{"compound": "amorphous Ga-Zn-O with Ga:Zn = 2:1", "system": "Ga atom (neighbours O at 1.84, 1.86, 1.94 and 2.13 Å; nearest metal Zn at 2.52 Å; 2.67 Å from the defect) at an O vacancy holding one H (charge 0; as H on metal; the missing O was bonded to 3 Ga; nearest metals Ga at 1.5 Å, Ga at 2.0 Å, Ga at 2.7 Å, Zn at 2.8 Å and Zn at 3.4 Å)", "method": "LAK on r2SCAN geometries", "remark": "a learned potential made the glass; this form is never the stable one in HSE06", "net s spin on the atom (in its PAW sphere) [electrons]": 0.055, "net p spin on the atom (in its PAW sphere) [electrons]": 0.059, "net d spin on the atom (in its PAW sphere) [electrons]": 0.015}
{"compound": "bare Ru(0001)", "system": "full inhibitor layer of diethyl sulfide (bound by Et2S → C2H5S* + C2H5*), 1.57 nm² cell, 2.5 molecules per nm²", "method": "r2SCAN+rVV10", "remark": "this form may be reached only by further steps", "mean length of the S-Ru bonds to the surface [Å]": 2.31, "mean Bader charge of a molecule's largest adsorbed fragment [e]": -0.36, "change in the cell's dipole moment from the uninhibited surface (positive if its positive end points outward) [e Å]": 1.85}
{"compound": "the aqueous cleavage of the Sn-O bond of Sn(OH)3-OZn(OH)(H2O)2 (a cluster model of an oxide of In, Ga, Zn or Sn, such as IGZO or ITO) by H3PO4", "system": "3 further explicit waters, etchant at 1 mol/L, a path on which the metal first binds the new group", "method": "ωB97M-V/SMD//B3LYP-D4", "remark": "this method missed its lab check; the metal has fewer neighbors than in many solids, so may react far more easily than its film; the metal may hold too few waters; ωB97M-V's barriers on metals are below measured ones; forms with a further bridge, which can be much lower, were left out", "Gibbs energy barrier at 25 °C (largest rise from the reactants or any minimum reached first, even off the path) [kJ/mol]": 65.3, "log10 of the Eyring rate per bond in s⁻¹ (25 °C, 1 mol/L of etchant)": 1.4}
{"compound": "single Zr atom on a pristine 2D GaS sheet, one monolayer thick and freestanding", "method": "HSE06+rVV10 on r2SCAN+rVV10 geometries", "remark": "the same calculation in r2SCAN+rVV10 missed its lab check; the atom pulls one of the sheet's from its place", "energy relative to the free atom (at the transition state for passing through) [eV]": -2.38}
{"compound": "gas-phase dissociative ionization e⁻ + Hdmamp → (CH3)2NCHC(CH3)2OH⁺ + H + 2 e⁻", "system": "parent molecule: 1-dimethylamino-2-methyl-2-propanol", "method": "r2SCAN-D4//ωB97X-D3(BJ)", "thermochemical threshold energy at 0 K [eV]": 8.98}
{"compound": "carbon solute at the Σ5 (210)[001] coincidence-site-lattice symmetric tilt boundary in bcc molybdenum", "system": "one solute atom per 0.89 nm²", "method": "DFT (PBEsol)", "remark": "the same calculation in r2SCAN missed its lab check", "segregation energy from an interstitial site in bulk Mo (negative if bound) (most stable site) [eV]": -2.34}
{"compound": "La-Ta co-doped m-ZrO2 (P21/c), 6.25 cat% La and 6.25 cat% Ta", "system": "clamped to the polar phase's (001) plane at 0% biaxial strain, in its own lowest orientation, one quasi-random Zr28La2Ta2O64 cell", "method": "HSE06 on r2SCAN+rVV10 geometries", "remark": "not checked against measurements", "calculated band gap (counting any defect levels) [eV]": 5.12}
{"compound": "CH2OH(ads) → CH2(ads) + OH(ads) on hexagonal MoSi2(10-11) (Si termination)", "method": "RPBE//rev-vdW-DF2", "remark": "not checked against measurements; the surface itself rearranges", "reaction energy (each species adsorbed separately) [eV]": -1.59}
{"compound": "AlH(CH3)2 + SiH2Cl2 → Al(CH3)2Cl + SiH3Cl (gas-phase ligand exchange)", "method": "transition-state theory with Eckart tunneling on CCSD(T)//ωB97X-D3(BJ)", "remark": "not checked against measurements; overstated, as the saddle lies below the reactants", "log10 of the rate constant in cm³ molecule⁻¹ s⁻¹ (100 °C, high-pressure limit)": -14.9, "log10 of the rate constant in cm³ molecule⁻¹ s⁻¹ (200 °C, high-pressure limit)": -14.8, "log10 of the rate constant in cm³ molecule⁻¹ s⁻¹ (300 °C, high-pressure limit)": -14.8, "log10 of the rate constant in cm³ molecule⁻¹ s⁻¹ (400 °C, high-pressure limit)": -14.7}
{"compound": "wurtzite GaN", "space_group": "P6_3mc", "system": "Cu on the Ga site (CuGa), charge +1, spin 3/2, about C3v symmetry, nucleus: Ga with 4 N at 1.94 to 1.96 Å, 6.37 Å from the atom with the most spin, mean of 6 alike", "method": "HSE06 hybrid DFT", "remark": "the sign means little, as η is near 1", "quadrupole coupling eQVzz/h of ⁶⁹Ga [MHz]": 2.47, "field-gradient asymmetry η": 0.95}
{"compound": "clean β-Si3N4(0001) slab", "system": "surface Si atom (bonded to 3 N, and to Cl of the adsorbate; 0.2 Å below the adsorbate-free surface's top heavy atom) beside reacted SiMe3Cl (split into C3H8Si (on N and Si), H (on N) and Cl (on Si)), coverage 0.67 per nm²", "method": "PBEsol ΔSCF on r2SCAN+rVV10 geometries", "remark": "its lab check passed, but had no case like this; the surface is metastable, as it has a lower form; other products may be lower", "core-level Si 2p3/2 binding energy (from the vacuum level of the adsorbate-free surface, calibrated to one measured line) [eV]": 107.47, "core-level Si 2p3/2 binding-energy shift (relative to the substrate's own line) [eV]": 0.74}
{"compound": "isolated neutral Fe–La atom pair", "system": "lowest electronic state found, classical scattering by the repulsive part of the potential, by centre-of-mass energy", "method": "scalar-relativistic LDA", "remark": "not checked against measurements", "momentum-transfer cross section (at 100 eV) [Å²]": 3.88, "momentum-transfer cross section (at 300 eV) [Å²]": 2.61, "momentum-transfer cross section (at 1000 eV) [Å²]": 1.50, "momentum-transfer cross section (at 3000 eV) [Å²]": 0.802}